4H-SiC, N interstitial, 4H polytype, neutral, 1 unpaired electron; HSE06 hybrid DFT (remark: from a small supercell, whose images affect the defect strongly); on-site force constant of N (softest direction) 5.1 eV/Å²; on-site force constant of N (intermediate direction) 46.0 eV/Å²; on-site force constant of N (stiffest direction) 54.3 eV/Å²
reaction Ti(CH3)Cl3(g) + 7/4 Si2H6(g) → TiSi2(s) + 3/2 SiCl2(g) + 19/4 H2(g) + CH4(g); RPBE//rev-vdW-DF2 (remark: this method missed its lab check, putting depositions too far uphill); electronic reaction energy 0.92 eV; reaction free energy with each gas at 1 bar (200 °C) -1.50 eV; reaction free energy with each gas at 1 bar (300 °C) -1.97 eV; reaction free energy with each gas at 1 bar (400 °C) -2.44 eV